Simulation summary

| compound | case | functional | remark | result |
|---|---|---|---|---|
| Si(110), with one H on each top Si atom | reaction Si-H* + SiHCl3 → Si-SiCl3* + H2, 1.25 nm² cell | optB88-vdW//r2SCAN+rVV10 | r2SCAN+rVV10 missed its lab check on barriers | ΔE‡ (from the adsorbed state) 2.57 eV; apparent activation energy relative to the separated reactants 2.16 eV |
| a-SiO2 with a surface OH coverage of 4.1 per nm² | reaction PhPO3H2 → C6H6O3P* + H* (by O-H scission, opening one of the surface's Si-O bonds; PhPO3H2 = phenylphosphonic acid), A = 1.45 nm² per cell | HSE06-D3(BJ)//r2SCAN+rVV10 | r2SCAN+rVV10 missed its lab check on barriers; one patch of a glass that a learned potential made; the slab has a lower form | ΔE‡ (from the adsorbed state) 1.41 eV; apparent activation energy relative to the separated reactants -0.43 eV |
| Cl-terminated Si0.5Ge0.5(001)-(2×1), pseudomorphically strained to Si (−2.0%) | reaction SiH4(g) + Cl* → H* + SiH3Cl(g) (exchange with a surface group; the two bonds swap partners) at a surface Si atom, A = 2.36 nm² per surface cell | RPBE//r2SCAN+rVV10 | not checked against measurements; one random arrangement of the alloy | transition-state energy relative to the adsorbed state 1.99 eV; TS energy vs. separated reactants 2.06 eV; backward barrier from the adsorbed products 1.39 eV; overall energy barrier including desorption (largest rise from any state to a later one) 2.06 eV |
| (0001) surface of β-Si3N4 with 6.0 NH2 nm⁻² and 6.0 NH nm⁻² | etch step (*N)2(*NH)Si(NH2) + HI(g) → (*N)2(*NH)SiI + NH3(g) (HI replacing NH2), surface area of 1.50 nm² per cell | RPBE//r2SCAN+rVV10 | r2SCAN+rVV10 missed its lab check on barriers; a higher saddle may lie on the way; the saddle covers only a later part of the step; the saddle may be that of another motion | activation barrier from the start of the path 1.84 eV; ETS relative to the separated reactants 1.06 eV |